Computed values

| crystal | space group | system | functional | result |
|---|---|---|---|---|
| HfZrN2 | P-6m2 | - | PET-OMAD-S (machine-learned potential) | VRH shear modulus G 150.1 GPa; E_VRH 371.4 GPa; stiffness matrix element C11 447.2 GPa; stiffness matrix element C12 149.4 GPa; stiffness matrix element C13 117.8 GPa; stiffness matrix element C33 458.0 GPa |
| SnMoSe₄ | P2/m | - | rev-vdW-DF2 | heat of formation -0.33 eV atom⁻¹ |
| InGaS₂ | R3m | - | PET-OMat-S+D3(BJ) (machine-learned potential) | stiffness matrix element C44 9.71 GPa; Poisson's ratio (Hill) 0.252 |
| Sn₂VSiGe₄ | Pm | lattice parameters set to Sn₂PbSiGe₄ values | DFT (r2SCAN) | mean distance to the closest neighbouring atom 2.554 angstrom; average nearest-neighbor distance at the 4-coordinate V site 2.516 angstrom |